DFT results

AsFeGe2Ni2 in Pnma, double counting: fixed, bands: r2scan, kelvin: 600
functional: r2SCAN+DMFT at 600 K with a fixed double counting, paramagnetic
paramagnetic DMFT band gap: 0.0 eV
largest persistent on-site moment along one axis in the paramagnetic DMFT solution: 0.53 μ_B
max. local √⟨m_z²⟩ (DMFT): 1.74 μ_B